Relaxed structures from a DFT study of the etch step (*CH2)2(*O)SiF + CH3F(g) → (*CH2)2SiF2 + *OCH3 (CH3F breaking the Si-O back bond; CH2 in place of two of the site's O neighbours) on α-cristobalite SiO2(101) with 4.9 single silanols per nm²

They can include metastable forms, forms that only their symmetry keeps from distorting, and reference structures, such as a clean host or a free molecule. Many lattices were held, and may come from another functional. Learned potentials proposed many of the starting structures, and made any amorphous part.

A slab (3 C, 2 F, 22 H, 61 O and 32 Si atoms), relaxed in r2SCAN+rVV10 with the first 40 atoms held:
120
Lattice="12.8567 0 0 -2.0524 12.6918 0 0 0 22.5" pbc="T T F"
H 7.08 2.814 6
H 3.353 5.987 6
H -0.375 9.16 6
H 8.755 12.333 6
H 1.73 0.184 6.474
H 10.859 3.357 6.474
H 7.132 6.53 6.474
H 3.405 9.703 6.474
O 5.86 1.102 7.332
O 2.133 4.275 7.332
O 11.262 7.448 7.332
O 7.535 10.621 7.332
Si 6.589 2.542 7.355
Si 2.862 5.715 7.355
Si -0.866 8.888 7.355
Si 8.264 12.061 7.355
Si 2.254 0.295 7.843
O 9.267 0.518 7.774
Si 11.383 3.467 7.843
O 5.539 3.691 7.774
Si 7.656 6.64 7.843
O 1.812 6.864 7.774
Si 3.929 9.813 7.843
O 10.941 10.037 7.774
O 0 2.816 7.898
O 9.129 5.989 7.898
O 5.402 9.162 7.898
O 1.675 12.335 7.898
Si 5.232 0.017 8.345
O 2.383 1.84 8.29
Si 1.505 3.19 8.345
O 11.512 5.013 8.29
Si 10.634 6.363 8.345
O 7.785 8.186 8.29
Si 6.907 9.536 8.345
O 4.058 11.358 8.29
O 7.806 2.577 8.414
O 4.078 5.75 8.414
O 0.351 8.923 8.414
O 9.481 12.096 8.414
Si 5.376 4.89 8.845
Si 10.778 11.24 8.849
Si 9.104 1.714 8.876
O 10.41 2.669 8.865
O 6.678 5.848 8.866
Si 1.652 8.063 8.854
O 2.954 9.022 8.869
O -0.771 12.189 8.87
O 5.135 0.664 9.807
O 1.6 3.911 9.784
O 10.743 7.06 9.793
O 6.888 10.152 9.844
O 5.184 4.267 10.326
O 10.55 10.681 10.348
O 8.936 1.182 10.411
O 1.485 7.472 10.352
O 9.265 5.407 11.118
O 0.434 2.107 11.191
Si 1.014 3.61 11.244
Si 10.089 6.792 11.232
Si 4.658 0.487 11.346
Si 6.37 9.811 11.33
O 5.745 8.321 11.389
O 1.994 11.683 11.516
H 6.524 1.781 11.633
O -0.126 4.694 11.604
O 9.092 7.998 11.596
H 6.855 0.116 11.732
O 3.482 1.56 11.687
O 11.122 0.828 11.846
Si 5.775 4.404 11.826
Si -1.694 10.84 11.837
O 5.218 10.858 11.784
Si 9.626 1.443 11.88
O 7.292 3.848 11.899
Si 2.007 7.615 11.88
O -0.219 10.191 11.882
O 9.758 3.046 12.147
O 3.505 7.036 12.053
C 6.22 0.888 12.195
Si 8.796 4.336 12.238
Si 12.637 1.107 12.282
O 5.882 5.927 12.291
O 2.067 9.161 12.343
O -1.502 12.383 12.276
O 2.182 3.752 12.36
O 11.248 6.746 12.361
Si 5.054 7.293 12.437
O 7.594 9.985 12.381
Si 1.264 10.56 12.413
Si -0.324 5.837 12.738
Si 3.395 2.764 12.767
O 4.793 3.573 12.807
O 0.988 6.78 12.826
Si 8.886 9.093 12.768
O 10.18 10.065 12.869
C 4.665 10.65 13.091
H 4.147 9.7 13.154
H 6.857 12.278 13.242
H 3.938 11.431 13.286
C 8.837 0.673 13.369
O 8.921 5.054 13.701
Si 7.099 1.111 13.777
O -0.118 1.812 13.755
H 5.442 10.681 13.862
O 1.269 11.17 13.925
O 5.147 7.786 13.978
H 9.779 4.935 14.133
H 9.526 0.94 14.183
H 0.765 1.792 14.155
O 2.967 2.184 14.232
O -0.702 5.133 14.157
H 8.807 7.416 14.237
O 8.556 8.347 14.175
H -0.384 4.231 14.286
H 6.033 7.891 14.345
F 7.054 2.593 14.358
H 3.478 1.456 14.599
H 1.02 10.587 14.646
F 6.51 0.259 14.993
